First-principles data

crystal; space group; system; method; remark; result
clean (1̄11) surface of monoclinic ZrO₂; -; ordered monolayer of the thiol C12H10S (R-SH → RS* + H*, R = biphenyl-4-yl, H* on a surface anion); r²SCAN+rVV10 on rev-vdW-DF2 geometries; "this kind of calculation missed its lab check; at one density or more, protons moved, so the layer isn't quite the equation's product"; packing density with the lowest energy per molecule (out of 2.25 and 4.51) 2.25 molecules/nm²
RuAl; Pm-3m; free-standing 0.57 nm diameter [110] nanowire, 8 atoms per repeat, as Al4Ru4; r2SCAN; "magnetic here, unlike the bulk, perhaps spuriously; functionals differ widely on its moments; its moments gain little, and may vanish with more k-points"; density of states at the Fermi level 0.619 states/(eV atom)
rutile germanium(IV) oxide; -; Mg interstitial defect (Mgᵢ), in the energetically most favorable arrangement on its migration route; HSE06; not checked against measurements; "lowest principal value of the elastic dipole (positive if it expands the crystal) (charge +2, Fermi level at the valence band top) 7.0 eV; middle principal value of the elastic dipole (positive if it expands the crystal) (charge +2, Fermi level at the valence band top) 20.7 eV; highest principal value of the elastic dipole (positive if it expands the crystal) (charge +2, Fermi level at the valence band top) 32.6 eV"
bare Ir(111); -; "Cl atom (in Cl3Ge; bonded to Ge) of reacted GeCl4 (split into Cl3Ge (on Ir) and Cl (on Ir)), coverage 0.98 per nm²"; PBEsol ΔSCF on r²SCAN+rVV10 geometries; "not checked against measurements; other products may be lower; a charge-transfer final state, so the main line may lie higher"; core-level Cl 2p3/2 binding-energy shift (relative to Cl bonded to Ge in gaseous GeCl4, after adding the adsorbate-free surface's work function) -2.23 eV
*CH₃CH → *CH₃C + *H on NbSi₂(101̄2) (Si-terminated); -; -; rev-vdW-DF2; not checked against measurements; reaction energy (each species adsorbed separately) -0.20 eV
Al-doped antipolar orthorhombic Pbca Hf₀.₅Zr₀.₅O₂ with 6.25% Al on the cation sites and 1.56% charge-compensating O vacancies on the O sites; -; lattice-matched to the polar phase's (001) plane under 0% biaxial strain, own minimum-energy orientation, cation disorder from a single Hf₁₅Zr₁₅Al₂O₆₃ SQS; r²SCAN+rVV10; not checked against measurements; energy relative to the polar Pca21 film 1.0 meV per formula unit
hydroxylated α-Al2O3(0001), with 15.3 bridging OH per nm²; -; "reaction O-MoF5* + H2O → O-MoF4(OH)* + HF (co-reactant's ligand exchange; following O-H* + MoF6 → O-MoF5* + HF; the grafted Mo is bonded to one O of the surface), 1.37 nm² cell"; transition-state theory on RPBE//r²SCAN+rVV10; "r2SCAN+rVV10 missed its lab check on barriers; the saddle may be that of another motion"; "log10 of the rate of crossing the barrier in s⁻¹ (from the gas at 1 Torr, per free site, 100 °C) -13.5; log10 of the rate of crossing the barrier in s⁻¹ (from the gas at 1 Torr, per free site, 200 °C) -10.8; log10 of the rate of crossing the barrier in s⁻¹ (from the gas at 1 Torr, per free site, 300 °C) -9.0; log10 of the rate of crossing the barrier in s⁻¹ (from the gas at 1 Torr, per free site, 400 °C) -7.7; log10 of the rate constant of crossing the barrier in s⁻¹ (from the adsorbed state, 100 °C) -6.3; log10 of the rate constant of crossing the barrier in s⁻¹ (from the adsorbed state, 200 °C) -3.0"
4H-carborundum; -; O-F pair (Oᵢ–F_C), 4H polytype, charge 0, spin 1/2, on the quasi-cubic site of C, about Cs symmetry, nucleus: Si with 4 C at 1.88 to 1.89 Å, 2.91 Å from the atom with the most spin, mean of 2 alike; DD-PBE0 on HSE06 geometries; "probably depends on the cell's size; the isotropic part lacks core polarization"; "isotropic ²⁹Si hyperfine coupling a -15.5 MHz; axial ²⁹Si hyperfine coupling b (A∥ = a + 2b) -0.20 MHz"
gaseous MoO2(NH2)2; -; name: diamidodioxomolybdenum; binary-encounter-Bethe (BEB) theory on Hartree-Fock orbitals with an ωB97M-V threshold; "not checked against measurements; Hartree-Fock's electronic state may differ from DFT's"; "electron-impact ionization rate coefficient (Maxwellian electrons, kT = 2 eV) 1.6e-16 m³/s; electron-impact ionization rate coefficient (Maxwellian electrons, kT = 3 eV) 1.5e-15 m³/s; electron-impact ionization rate coefficient (Maxwellian electrons, kT = 5 eV) 1.1e-14 m³/s; electron-impact ionization rate coefficient (Maxwellian electrons, kT = 10 eV) 6.5e-14 m³/s"
a free-standing (111) film of 5 cation layers cut from monoclinic (P21/c) Hf0.5Zr0.5O2; -; Hf and Zr in alternate planes, with 1 NH3 taken up on each face per 49 Å² cell; r²SCAN+rVV10; not checked against measurements; "surface stress along the cell's 7.29 Å edge (positive if tensile) 4.38 N/m; surface stress perpendicular to the cell's 7.29 Å edge (positive if tensile) 1.60 N/m; magnitude of the shear surface stress along the cell's 7.29 Å edge 1.13 N/m"
amorphous SiO2 with 4.1 OH per nm²; -; etch step (*O)3SiF + ClF3(g) → (*O)2SiF2 + *OClF2 (ClF3 breaking the Si-O back bond), at the Si that starts bonded to F at 1.59, O at 1.60, O at 1.61 and O at 1.63 Å, whose 1.63 Å bond breaks, 1.45 nm² cell; rev-vdW-DF2//r²SCAN+rVV10; "not checked against measurements; one patch of a glass that a learned potential made; one site of one small amorphous model; the reference surface relaxed to a lower form; the surface is metastable, as it has a lower form"; "adsorption energy before reaction (negative if bound) -0.66 eV; reaction energy (from the separated reactants to the product) -1.24 eV"
(0001) facet of a graphite crystal; -; one impact of a neutral 14 eV Ar atom, incident angle 45° (0° = normal), undeflected path 1.42 Å from one C and 0.43 Å from a second, both in the top layer, sample at 0 K, depths referenced to the topmost host atom, negative outward; r²SCAN molecular dynamics; one trajectory, not a mean; "kinetic energy of the projectile (at 47.4 fs) 5.78 eV; kinetic energy of the projectile (at 59.7 fs) 5.92 eV; kinetic energy of the projectile (at 71.8 fs) 5.98 eV; kinetic energy of the projectile (at 83.9 fs) 6.05 eV; kinetic energy of the projectile (at 107.9 fs) 6.07 eV; kinetic energy of the projectile (at 119.9 fs) 6.07 eV"
gas-phase reaction Sn(OMe)4 + H2S → Sn(OMe)3(SH) + MeOH; -; -; transition-state theory on CCSD(T)//PBE0-D3(BJ); "not checked against measurements; the reactants first form a complex; the barrier from the reactants' complex may be much higher"; "log10 of the rate per molecule in s⁻¹ under 100 Pa of the co-reactant (200 °C) 1.4; log10 of the rate per molecule in s⁻¹ under 100 Pa of the co-reactant (300 °C) 1.5; log10 of the rate per molecule in s⁻¹ under 100 Pa of the co-reactant (400 °C) 1.7"
amorphous InGaZnO4; -; "Ga atom (bonded to 4 O; 2.92 Å from the defect) at interstitial H (charge -1; as H on metal; nearest metals Ga at 1.5 Å, Zn at 2.3 Å, Ga at 2.5 Å, Ga at 2.9 Å and Zn at 3.0 Å)"; LAK on r²SCAN geometries; "such values missed their lab check; a learned potential made the glass; the structure isn't a minimum in HSE06; usually not the lowest form at this charge"; quadrupole coupling C_Q of ⁷¹Ga -14.2 MHz
pristine Mo(110); -; "Cl atom (bonded to 3 Mo of the surface; one of 2 alike) of reacted SiH2Cl2 (split into SiH2 (on Mo) and 2 × Cl (on Mo)), 0.89 nm⁻² coverage"; PBEsol ΔSCF on r²SCAN+rVV10 geometries; "not checked against measurements; other products may be lower"; core-level Cl 2p3/2 binding-energy shift (relative to Cl bonded to Si in gaseous SiH2Cl2, after adding the adsorbate-free surface's work function) -2.30 eV
polar orthorhombic (Pca21) HfO2 with Gd on 12.5% of the cation sites and Nb on 12.5% of the cation sites; -; stress-free, one quasi-random Hf24Gd4Nb4O64 cell; PBEsol; not checked against measurements; "Hill bulk modulus 195 GPa; Hill shear modulus 100 GPa"
tetragonal copper dialuminide; I4/mcm, no. 140; bound Cl–vacancy pair, with the vacancy on the Al site,, Cl coordination: 4 Al + 2 Cu; r2SCAN; not checked against measurements; "binding energy of interstitial Cl to the vacancy (positive if they attract, without zero-point energy) 1.54 eV; binding energy of interstitial Cl to the vacancy (positive if they attract, with zero-point energy) 1.55 eV"
unsupported 7-cation-layer HfO₂ (110) slab cleaved from the cubic Fm-3m phase; -; adsorbate-free, no symmetry breaking allowed; PBEsol on r²SCAN+rVV10 geometries; not checked against measurements; energy of the crystal that it was cut from relative to the bulk monoclinic (P21/c) phase 203.4 meV per cation
gas-phase reaction Al(CH3)3 + SiH(NH2)3 → AlH(CH3)2 + Si(CH3)(NH2)3; -; "second reactant: a molecular model of a hydride on nitride; surface modeled: silicon nitride"; ωB97X-D3(BJ); -; "Al-C distance (reacting bond in the first reactant) 1.96 Å; Al-C Mayer bond order (reacting bond in the first reactant) 1.05; Hirshfeld charge on the Al in the first reactant 0.59 e; Si-H distance (reacting bond in the second reactant) 1.49 Å; Si-H Mayer bond order (reacting bond in the second reactant) 0.95; Hirshfeld charge on the Si in the second reactant 0.42 e"
HfO₂ on Si(001) with a nitrided SiO₂ interfacial layer; -; "Si atom (bonded to 1 O at 1.72 Å and 3 Si at 2.31 to 2.53 Å; 0.4 Å into the Si from the Si/SiO2 interface at the channel's upper face) in a stack"; HSE06 ΔSCF; "atoms' shifts narrowly missed their lab check; one small model of the interface; the frozen core made Si's shifts 12% too large in test molecules"; core-level Si 2p binding-energy shift (relative to the mean line inside the Si) 1.21 eV
Cl on O's site in amorphous In-Zn oxide (In:Zn = 5:1); -; at an O site originally bonded to Zn at 2.04 Å, In at 2.27 Å, In at 2.32 Å, In at 2.43 Å, In at 2.53 Å, Fermi level at the conduction band minimum, against ½Cl2 and ½O2; DD-PBE0; "a learned potential made the glass; not checked against measurements; one site in one model"; "formation energy (charge +1) 1.25 eV; formation energy (charge -1) 2.98 eV"
amorphous gallium-zinc oxide (1:2 Ga:Zn); -; "O atom (bonded to 4 Zn; 3.46 Å from the defect) at an O vacancy holding two H (charge +2; as one H on metal and a hydroxyl; the missing O was bonded to 1 Ga and 3 Zn; nearest metals Ga at 1.9 Å, Zn at 1.9 Å, Zn at 2.1 Å, Zn at 2.8 Å and Zn at 3.3 Å)"; LAK on r²SCAN geometries; "such values missed their lab check; a learned potential made the glass"; quadrupole coupling C_Q of ¹⁷O 4.24 MHz
gas-phase reaction TaCl4(OtBu) → TaCl4 + OtBu; -; -; CCSD(T)//PBE0-D3(BJ); not checked against measurements; bond dissociation enthalpy at 298 K 420.7 kJ/mol
γ-CuTi; P4/nmm, no. 129; -; PBEsol + Boltzmann transport with electron-phonon scattering; the same calculation in r2SCAN missed its lab check on Hall coefficients for a constant mean free path; "ordinary weak-field Hall coefficient at 295 K (negative if electron-like) (field along a) 1.07 ×10⁻¹⁰ m³/C; ordinary weak-field Hall coefficient at 295 K (negative if electron-like) (field along c) 0.460 ×10⁻¹⁰ m³/C; ordinary weak-field Hall coefficient at 295 K (negative if electron-like) (averaged over directions) 0.866 ×10⁻¹⁰ m³/C; phonon-limited Hall mobility at 295 K (from the means over directions) 5.3 cm²/(V s)"
zincblende SiGe; F4̄3m, no. 216; O-H pair (Oᵢ–Hᵢ), an ordered alloy, charge +1, C1 symmetry, local vibrational mode: the 4th highest of 5 found about its light atoms; r2SCAN; further local modes may be missing; "harmonic wavenumber 472 cm-1; harmonic wavenumber (D in place of the defect's H) 463 cm-1; harmonic wavenumber (¹⁸O in place of ¹⁶O at the defect's O) 462 cm-1; harmonic wavenumber (³⁰Si in place of ²⁸Si at a Si 1.72 Å from the defect's O) 466 cm-1"
one additional H atom incorporated in an amorphous W₂N matrix; -; without zero-point correction, top of the lowest-barrier long-range migration path in one cell, tungsten neighbors at 1.77, 1.83 and 1.86 Å; PBEsol on rescaled r²SCAN geometries; "not checked against measurements; the glass itself settled at a site, which makes this unsure; for H in metallic glasses such barriers are mostly above the measured ones; a learned potential made the glass"; activation energy of diffusion 1.43 eV
cubic zirconium(III) nitride; Fm3̄m, no. 225; interstitial Si diffusion; PBEsol on r²SCAN geometries; not checked against measurements; energy of the true interstitial above the lowest form, where it takes a host atom's site 1.31 eV
In-Ga-Zn oxide (amorphous, 4:2:3 metal atomic ratio); -; "O atom (bonded to 1 In, 2 Ga and 1 Zn; 3.55 Å from the defect) at interstitial H (charge -1; as H on metal; nearest metals In at 1.8 Å, In at 2.0 Å, Ga at 2.8 Å, Zn at 3.3 Å and Zn at 3.4 Å)"; HSE06 on r²SCAN geometries; "such values missed their lab check; a learned potential made the glass; usually not the lowest form at this charge; includes a lasting rearrangement of the glass"; quadrupole coupling C_Q of ¹⁷O 1.87 MHz
gas-phase reaction CH3NHCCH → CHCNH + CH3; -; -; PBE0-D3(BJ); -; "reaction enthalpy at 298 K 268.5 kJ/mol; reaction entropy at 298 K and 1 bar 153 J/(mol K)"
bare Pt(111) surface; -; "reaction [C6H6N]H* + Hf(NMe2)4 → [C6H6N]Hf(NMe2)3* + HNMe2 (Hf(NMe2)4 = tetrakis(dimethylamido)hafnium) at a full inhibitor layer of aniline (bound by aniline → aniline*; 1.8 per nm²), simulation cell cross-section 1.67 nm²"; optB88-vdW//r²SCAN+rVV10; not checked against measurements; "transition-state energy (relative to the separated reactants) -0.62 eV; activation barrier (from the adsorbed state) 0.68 eV; reaction energy (from the separated reactants to the adsorbed products) -1.55 eV; reaction energy (from the separated reactants to the separated products) -0.51 eV"
Ag(H₂O)₅+ + C₃H₃N₂- = Ag(C₃H₄N₂)(OH) + 4 H₂O (in aqueous solution); -; ligand, in any protonation state: pyrazole; DLPNO-CCSD(T)/CBS//B3LYP-D4 plus ωB97M-V/SMD solvation with no outer waters; "the same calculation in ωB97M-V/SMD missed its lab check; the method's mean absolute error on like measurements is 9.5 log units; a structure keeps a stray imaginary mode"; log10 of the binding constant at 25 °C 17.3
Co/Si-terminated CoSi₂(110) with adsorbed SiH₂SiH₂; -; -; rev-vdW-DF2; -; "shortest bond from adsorbate Si to surface Si 2.34 Å; shortest bond from adsorbate Si to surface Co 2.34 Å; shortest bond from adsorbate H to surface Co 1.60 Å; longest Si-H bond length within the adsorbate 1.74 Å; Si-Si bond length within the adsorbate 2.37 Å"